First-principles data

Ge3Si (P3m1, #156), -1.5% biaxial strain in the (0001) plane / GFN1-xTB (tight binding) / lowest optical phonon at the zone centre (negative if imaginary) 41.30 cm⁻¹
CaPbTi2O6 (P4mm) / DFT-PBE / lowest optical phonon at the zone centre (negative if imaginary) 90.12 cm⁻¹ / mean electronic relative permittivity 5.512 / long-wavelength refractive index (mean over directions) 2.348 / birefringence (extraordinary less ordinary index) -0.127
LiAg7 (Fm-3m, #225) / DFT (LDA) / lowest optical phonon at the zone centre (negative if imaginary) 68.41 cm⁻¹
VCo2Al (Fm-3m) / DFT-PBEsol / lowest optical phonon at the zone centre (negative if imaginary) 229.1 cm⁻¹
BiAsO4 (Cmmm) / DFT-PBEsol / lowest optical phonon at the zone centre (negative if imaginary) 66.58 cm⁻¹
lanthanum pyrosilicate (Fd-3m, #227), -2.4% uniaxial strain along [001] / DFT-PBE / lowest optical phonon at the zone centre (negative if imaginary) 36.79 cm⁻¹
GeSc2Te4 (I-4m2, #119) / DFT-PBE / lowest optical phonon at the zone centre (negative if imaginary) -38.12 cm⁻¹
zirconium titanate (I-4m2, #119), +1.6% biaxial strain in the (001) plane / DFT-PBE / lowest optical phonon at the zone centre (negative if imaginary) -221.1 cm⁻¹ / mean electronic relative permittivity 5.630
Ti4CN3 (Pm-3m), at 5 GPa / PET-MAD-S 1.6 (machine-learned potential) / lowest optical phonon at the zone centre (negative if imaginary) 219.6 cm⁻¹
Y2GeSiO7 (Cm, #8) / DFT-r2SCAN / lowest optical phonon at the zone centre (negative if imaginary) 102.8 cm⁻¹
TaSbSe5 (I4mm, #107) / MACE-MPA-0 (machine-learned potential) / lowest optical phonon at the zone centre (negative if imaginary) -39.68 cm⁻¹
RbAu3AsI (P3m1) / PET-OMat-S (machine-learned potential) / lowest optical phonon at the zone centre (negative if imaginary) 11.92 cm⁻¹
C15 LaNi2 (Fd-3m, #227), +1.5% biaxial strain in the (111) plane, other dimensions held / MACE-MPA-0 (machine-learned potential) / lowest optical phonon at the zone centre (negative if imaginary) 85.05 cm⁻¹
Al3NPAs (P3m1) / PET-OMat-S (machine-learned potential) / lowest optical phonon at the zone centre (negative if imaginary) 76.83 cm⁻¹
KLaHf2O6 (P4/mmm, #123) / DFT-PBE / lowest optical phonon at the zone centre (negative if imaginary) -73.97 cm⁻¹
GeSiO4 (C222_1, #20), +1% biaxial strain in the (010) plane, other dimensions held / MACE-MPA-0 (machine-learned potential) / lowest optical phonon at the zone centre (negative if imaginary) 42.15 cm⁻¹